Calculated properties

Compound	System	Theory	Mean bond length d_N–Si from the defect N to its 3 nearest Si atoms (64-atom host supercell, 1×1×1 k-mesh) [Å]	Mean bond length d_C–Si from the defect C to its 4 nearest Si atoms (64-atom host supercell, 1×1×1 k-mesh) [Å]
silicon	nearest-neighbor N(Si)–C(i) pair, q = -1, point group C1	PBEsol at r²SCAN's lattice	1.777	1.976